Calculated properties

crystal  space group  case  method  result
Cu₂CoSc₃  P4/mmm  -  DFT (r2SCAN)  density of states N(E) averaged over approximately EF ± 0.2 eV 0.617 states/eV per atom; electron spin polarization in an energy window around EF 11.52 %; largest local spin magnetic moment μ_spin 1.264 Bohr magnetons
(101̄0) AlAg₂Ba surface  R3̄m  7.9 Å thick layer  HISS+SOC  density of states N(E) averaged over approximately EF ± 0.2 eV 0.497 states/eV per atom